First-principles data

tetragonal KBaI3 [P4/mbm, no. 127] by WC → volume 51.9 Å³ per atom
SnGeSi4 [Cm], +2.4% uniaxial strain along [100] by GFN1-xTB (tight binding) → volume 25.9 Å³ per atom
monoclinic Cd2SnSiN4 [Pc, no. 7] by DFT-PBE → volume 14.0 Å³ per atom
Ge2CdZnO4 [Pm] by DFT-PBE → volume 15.5 Å³ per atom
ZrTiH2 [Pmmm], +1% biaxial strain in the (010) plane by DFT-PBE → volume 11.7 Å³ per atom
tetragonal CuSnO2 [P4mm, no. 99], -2% [100] uniaxial strain by PBE+D3(BJ) → volume 15.0 Å³ per atom
orthorhombic BaSrRu2O6 [Amm2, no. 38] by DFT-r2SCAN → volume 12.6 Å³ per atom
ilmenite-type MgSnO3, at p = 5 GPa by r²SCAN+D3(BJ)-ATM+SOC → volume 10.9 Å³ per atom